Calculated properties

* MoRh₂Zn (110) surface (#123), d_slab = 3.9 Å: LDA work function 4.98 eV
* Sr₂SnO₄ (#64), Ag_Sr center, sublattice concentration 1/8: HSE06 (remark: doubtful: it includes the strain energy of another functional's geometry) substitutional energy 7.00 eV
* InPd4BiSb2 (Imm2): PBEsol calculated bandgap energy 0.00 eV
* TaTiRu₄Rh₂Al₄ (#107): AM05 DOS within ~0.4 eV of E_F 0.353 states/eV per atom
* Ti2Se3 (P21/m), neutral Ti interstitial, 30-atom cell: AM05 DOS within ~0.4 eV of E_F 0.773 states/eV per atom
* Cs₂Te₃ (#36): PET-OMat-S (machine-learned potential) heat of formation -0.78 eV/atom
* NiAl₅ (110) surface (#123), d_slab = 9.9 Å: LDA calculated bandgap energy 0.00 eV
* HfCu2Al (P63/mmc), (10-10) surface, 7.2 Å film: HSE03 work function 3.93 eV
* ordered LaCd₀.₅Zn₀.₅AsO (#115), Se_O center (site 1 of 2), sublattice concentration 1/16: r2SCAN a 4.199 Å, c 9.264 Å, avg. dopant–NN distance (4 neighbors) 2.751 Å, relative variation of the volume per atom 2.193 %
* ZrPdZn₁₁ (#2), Pd_Zn⁰ center (next to 1 Pd, 9 Zn and 2 Zr), simulation box of 26 atoms: GAM DOS within ~0.4 eV of E_F 0.343 states/eV per atom
* Ru₄RhNi (112̄0) surface (#156), d_slab = 4.0 Å: r²SCAN+rVV10 work function 4.52 eV
* Bi2S3O12 (C2/c), Ag substituting for Bi, 1 in 4: sX-LDA calculated largest E_g near the Fermi energy 4.556 eV, calculated HOMO-LUMO gap 0.509 eV